{"formula": "tetragonal OsCrO4", "sg": "I41md", "xc": "HSE06", "band gap by HSE06 [eV]": 0.92}
{"formula": "rhombohedral BiFeO3", "sg": "R3c", "xc": "HSE06", "band gap by HSE06 [eV]": 3.43}
{"formula": "orthorhombic Cs7Co2O10", "sg": "Fmmm", "xc": "HSE06", "band gap by HSE06 [eV]": 2.41}
{"formula": "triclinic V5Li3O8", "sg": "P1", "xc": "HSE06", "band gap by HSE06 [eV]": 0.86}
{"formula": "MgMnGe", "sg": "P4/nmm", "xc": "HSE06", "band gap by HSE06 [eV]": 0.00}
{"formula": "rhombohedral NbMnI6", "sg": "R3", "xc": "HSE06", "band gap by HSE06 [eV]": 1.06}
{"formula": "FeVO3", "sg": "Pnma", "xc": "HSE06", "band gap by HSE06 [eV]": 0.83}
{"formula": "Ba2CoO4", "sg": "P21/c", "xc": "HSE06", "band gap by HSE06 [eV]": 3.08}